DFT results

Mg17Mn3V5O25 (space group Cm) was studied in r2SCAN+U, where its bulk modulus equals 169 GPa.